*CH2CCCHCHCHCO → *CH2CCCHCHCHC + *O over Rh(211)
functional: harmonic transition-state theory on RPBE//rev-vdW-DF2
base-10 logarithm of the forward reaction rate constant in s⁻¹ at 200 °C: 0.1
base-10 logarithm of the forward reaction rate constant in s⁻¹ at 300 °C: 2.3
base-10 logarithm of the forward reaction rate constant in s⁻¹ at 400 °C: 3.8
log10 k_b (s⁻¹ per site, unit coverages) at 300 °C: -0.5

reaction cyclo[CH(SiH2)CHCHCHCH]* → cyclo[CH(SiH)CHCHCHCH]* + H* on Ni/Si-terminated NiSi(010) (axes b < a < c)
functional: harmonic transition-state theory on RPBE//rev-vdW-DF2
base-10 logarithm of the forward reaction rate constant in s⁻¹ at 200 °C: 11.8
base-10 logarithm of the forward reaction rate constant in s⁻¹ at 300 °C: 12.1
base-10 logarithm of the forward reaction rate constant in s⁻¹ at 400 °C: 12.2
log10 k_b (s⁻¹ per site, unit coverages) at 300 °C: 9.1

Nb(CH3)3Cl2* + SiCl3* -> Nb(CH3)3Cl* + SiCl4* on Si-terminated NbSi2 (10-12)
functional: harmonic transition-state theory on r2SCAN+rVV10//rev-vdW-DF2
remark: the same calculation in rev-vdW-DF2 missed its lab check on barriers; the surface itself rearranges; only an estimate, as no saddle converged
log10 of the forward rate constant in site⁻¹ s⁻¹ at 200 °C and unit coverages: -0.7
log10 of the forward rate constant in site⁻¹ s⁻¹ at 300 °C and unit coverages: 1.8
log10 of the forward rate constant in site⁻¹ s⁻¹ at 400 °C and unit coverages: 3.6
log10 k_b (s⁻¹ per site, unit coverages) at 300 °C: 2.9

decomposition SiClF3* → SiClF2* + F* over Si-terminated IrSi(011), indexed with b < a < c
functional: harmonic transition-state theory on r2SCAN+rVV10//rev-vdW-DF2
remark: the same calculation in rev-vdW-DF2 missed its lab check on barriers
base-10 logarithm of the forward reaction rate constant in s⁻¹ at 200 °C: 5.6
base-10 logarithm of the forward reaction rate constant in s⁻¹ at 300 °C: 6.7
base-10 logarithm of the forward reaction rate constant in s⁻¹ at 400 °C: 7.5
log10 k_b (s⁻¹ per site, unit coverages) at 300 °C: -7.1
common logarithm of the reaction probability per molecule striking the surface from the gas at 300 °C: -5.8

reaction Ru(CH2CHCHCH2)(PhEt)* → Ru(PhEt)* + CH2CHCHCH2* on Ru(0001), PhEt: ethylbenzene
functional: harmonic transition-state theory on RPBE//rev-vdW-DF2
remark: DFT didn't follow the whole path
base-10 logarithm of the forward reaction rate constant in s⁻¹ at 200 °C: 4.1
base-10 logarithm of the forward reaction rate constant in s⁻¹ at 300 °C: 5.6
base-10 logarithm of the forward reaction rate constant in s⁻¹ at 400 °C: 6.6
log10 k_b (s⁻¹ per site, unit coverages) at 300 °C: -6.6
common logarithm of the reaction probability per molecule striking the surface from the gas at 300 °C: -9.0

reaction MoO2Cl2* + Al* → MoO2Cl* + AlCl* on the Mo(111) surface
functional: harmonic transition-state theory on optB88-vdW//rev-vdW-DF2
remark: the same calculation in rev-vdW-DF2 missed its lab check on barriers
log10 of the forward rate constant in site⁻¹ s⁻¹ at 200 °C and unit coverages: 7.1
log10 of the forward rate constant in site⁻¹ s⁻¹ at 300 °C and unit coverages: 8.1
log10 of the forward rate constant in site⁻¹ s⁻¹ at 400 °C and unit coverages: 8.8
log10 k_b (s⁻¹ per site, unit coverages) at 300 °C: 4.8

SiH2N(CH3)2* → SiHN(CH3)2* + H* on the Si-terminated TaSi2(10-12) surface
functional: harmonic transition-state theory on r2SCAN+rVV10//rev-vdW-DF2
remark: the same calculation in rev-vdW-DF2 missed its lab check on barriers
base-10 logarithm of the forward reaction rate constant in s⁻¹ at 200 °C: 8.9
base-10 logarithm of the forward reaction rate constant in s⁻¹ at 300 °C: 9.6
base-10 logarithm of the forward reaction rate constant in s⁻¹ at 400 °C: 10.2
log10 k_b (s⁻¹ per site, unit coverages) at 300 °C: 8.8

CN dissociation (CN* → C* + N*) on Ir(111) with atomic carbon preadsorbed at 3.9 nm⁻², simulation cell of 1.03 nm² in the surface plane
functional: harmonic transition-state theory on rev-vdW-DF2
remark: this method missed its lab check on clean surfaces' barriers; the barrier may be too high, as the path starts above the reactants' lowest state; the layer rearranges into a higher form than its reference, and a lower one may exist; the search may have missed a lower arrangement of the layer
base-10 logarithm of the forward reaction rate constant in s⁻¹ at 200 °C: -10.9
base-10 logarithm of the forward reaction rate constant in s⁻¹ at 300 °C: -6.9
base-10 logarithm of the forward reaction rate constant in s⁻¹ at 400 °C: -4.1
log10 k_b (s⁻¹ per site, unit coverages) at 300 °C: -1.1

the reaction CH3C(CH2)OH* → CH3C(CH)OH* + H* on Ni(111)
functional: harmonic transition-state theory on RPBE//rev-vdW-DF2
base-10 logarithm of the forward reaction rate constant in s⁻¹ at 200 °C: 6.7
base-10 logarithm of the forward reaction rate constant in s⁻¹ at 300 °C: 7.8
base-10 logarithm of the forward reaction rate constant in s⁻¹ at 400 °C: 8.6
log10 k_b (s⁻¹ per site, unit coverages) at 300 °C: 4.9
common logarithm of the reaction probability per molecule striking the surface from the gas at 300 °C: -10.3

reaction N2* → 2 N* on Si-terminated tetragonal MoSi2(112) precovered with 16.9 Si per nm², simulation cell of 1.24 nm² in the surface plane
functional: harmonic transition-state theory on r2SCAN+rVV10//rev-vdW-DF2
remark: the same calculation in rev-vdW-DF2 missed its lab check on clean surfaces' barriers; the surface itself rearranges; the layer rearranges into a lower form than its reference; the layer has a lower arrangement that the search missed; counts from the reactant's rearranged layer
base-10 logarithm of the forward reaction rate constant in s⁻¹ at 200 °C: 3.5
base-10 logarithm of the forward reaction rate constant in s⁻¹ at 300 °C: 4.5
base-10 logarithm of the forward reaction rate constant in s⁻¹ at 400 °C: 5.1
log10 k_b (s⁻¹ per site, unit coverages) at 300 °C: -5.5

decomposition CH3CC* → CH2CC* + H* over Si-terminated PtSi(011), indexed with b < a < c
functional: harmonic transition-state theory on RPBE//rev-vdW-DF2
base-10 logarithm of the forward reaction rate constant in s⁻¹ at 200 °C: -1.3
base-10 logarithm of the forward reaction rate constant in s⁻¹ at 300 °C: 1.0
base-10 logarithm of the forward reaction rate constant in s⁻¹ at 400 °C: 2.6
log10 k_b (s⁻¹ per site, unit coverages) at 300 °C: 1.9

Mo(NH)(PF3)3* dissociation to MoN(PF3)3* and H* on the Mo/N termination of β-Mo2N(001)
functional: harmonic transition-state theory on r2SCAN+rVV10//rev-vdW-DF2
remark: the same calculation in rev-vdW-DF2 missed its lab check on barriers
base-10 logarithm of the forward reaction rate constant in s⁻¹ at 200 °C: 1.9
base-10 logarithm of the forward reaction rate constant in s⁻¹ at 300 °C: 4.0
base-10 logarithm of the forward reaction rate constant in s⁻¹ at 400 °C: 5.5